Calculated properties

## bare Rh(111), O atom (bonded to H and C, and to Rh of the surface; donating an H bond to O) of intact adsorbed acetylacetone (enol), coverage 1.01 per nm²
RPBE ΔSCF on r2SCAN+rVV10 geometries results
remark: not checked against measurements
core-level O 1s binding-energy shift (relative to O bonded to H and C in gaseous Hacac, after adding the adsorbate-free surface's work function): -1.42 eV